Computed values

Q: What does r2SCAN meta-GGA give for Y₅Co₂Sn in I4/mcm?
A: The electric field gradient Vzz at Co is 1.69 ×10²¹ V/m², the EFG asymmetry parameter η at the Co site is 0.57, the absolute value of the nuclear quadrupole coupling constant of cobalt is 17.2 MHz, the highest Co NQR frequency is 3.56 MHz, the electric field gradient Vzz at Sn is 2.38 ×10²¹ V/m² and the EFG asymmetry parameter η at the Sn site is 0.45.

Task: estimate the r2SCAN meta-GGA result for CaAg2Au10 in Fmmm.
Answer: electric field gradient Vzz at Ca 0.43 ×10²¹ V/m², EFG asymmetry parameter η at the Ca site 0.09, absolute value of the nuclear quadrupole coupling constant of calcium 0.427 MHz, highest Ca NQR frequency 0.091 MHz, electric field gradient Vzz at Ag 7.26 ×10²¹ V/m² and EFG asymmetry parameter η at the Ag site 0.76

Task: estimate the r2SCAN meta-GGA result for KNaCd3O4 in Cm.
Answer: electric field gradient Vzz at K 2.41 ×10²¹ V/m², EFG asymmetry parameter η at the K site 0.49, absolute value of the nuclear quadrupole coupling constant of potassium 3.51 MHz, highest K NQR frequency 1.82 MHz, electric field gradient Vzz at Na 1.62 ×10²¹ V/m² and EFG asymmetry parameter η at the Na site 0.89

Q: What does r2SCAN meta-GGA give for ZrNb2Al in P4/mmm?
A: The electric field gradient Vzz at Zr is -7.21 ×10²¹ V/m², the EFG asymmetry parameter η at the Zr site is 0.00, the absolute value of the nuclear quadrupole coupling constant of zirconium is 30.7 MHz, the highest Zr NQR frequency is 9.21 MHz, the electric field gradient Vzz at Nb is -4.61 ×10²¹ V/m² and the EFG asymmetry parameter η at the Nb site is 0.27.

Q: What does r²SCAN+rVV10 give for C₁₂H₁₄O₄S in P2₁?
A: The electric field gradient Vzz at S is -19.0 ×10²¹ V/m², the EFG asymmetry parameter η at the S site is 0.25, the absolute value of the nuclear quadrupole coupling constant of sulfur is 31.9 MHz and the highest S NQR frequency is 16.1 MHz.

Task: estimate the r2SCAN meta-GGA result for PdTa3S6 in P63/mcm.
Answer: electric field gradient Vzz at S 4.87 ×10²¹ V/m², EFG asymmetry parameter η at the S site 0.48, absolute value of the nuclear quadrupole coupling constant of sulfur 8.18 MHz and highest S NQR frequency 4.24 MHz

Task: estimate the r2SCAN meta-GGA result for AuSb₂As in Cm.
Answer: electric field gradient Vzz at As 1.13 ×10²¹ V/m², EFG asymmetry parameter η at the As site 0.52, absolute value of the nuclear quadrupole coupling constant of arsenic 8.51 MHz and highest As NQR frequency 4.44 MHz

Q: What does r²SCAN+U give for Fr₂MnF₅ in P4/mmm?
A: The electric field gradient Vzz at Fr is 28.3 ×10²¹ V/m², the EFG asymmetry parameter η at the Fr site is 0.46, the electric field gradient Vzz at Mn is -5.14 ×10²¹ V/m², the EFG asymmetry parameter η at the Mn site is 0.00, the absolute value of the nuclear quadrupole coupling constant of manganese is 41.0 MHz and the highest Mn NQR frequency is 12.3 MHz.